DFT results

When the (10-1) monoclinic Sc6BiS3 surface (space group P2_1/m) (terminated by Bi (out of BiSc) over Sc and, on the other side, terminated by S over Sc (out of BiSc) and Sc) is calculated with r2SCAN, the mean specific surface energy is 0.78 J/m2 and the isotropic part of the mean tensile surface stress is 0.7 N/m. We ran r2SCAN+rVV10 with HSE06 band edges on a missing Ga atom (v_{Ga}) in tetragonal GaCd2AgSe4 (space group I-42m) (remark: further charges may be stable) and found that its zero-phonon line for hole capture in charge state -1 is 0.79 eV, its reorganisation energy λ for hole capture by a centre of charge -1 is 0.43 eV, its mean phonon energy of the q → q + 1 hole-capture transition with q = -1 is 4 meV, its lower bound on the Huang–Rhys factor S for hole capture in charge state -1 is 113.9, its classical hole capture barrier from the configuration coordinate diagram (initial charge -1) is 0.07 eV and its Eem (radiative h⁺ capture, initial charge -1) is 0.36 eV. When a P self-interstitial (P_{i}) in tetragonal ordered Ga0.5Al0.5P (space group P-4m2) is calculated with r2SCAN with HSE06 band edges (remark: further charges may be stable), the zero-phonon line for hole capture in charge state -1 is 1.32 eV, the reorganisation energy λ for hole capture by a centre of charge -1 is 0.20 eV, the mean phonon energy of the q → q + 1 hole-capture transition with q = -1 is 41 meV, the lower bound on the Huang–Rhys factor S for hole capture in charge state -1 is 5.0, the classical hole capture barrier from the configuration coordinate diagram (initial charge -1) is 1.52 eV and the Eem (radiative h⁺ capture, initial charge -1) is 1.12 eV. We ran HSE06 on Hf at the Y position neighboring a missing Y atom (Hf_{Y}–v_{Y}) in cubic Y2O3 (space group Ia-3) (remark: the host may rearrange around Hf_Y–v_Y(+1)) and found that its total magnetization for charge state q = +1 is 1 μB.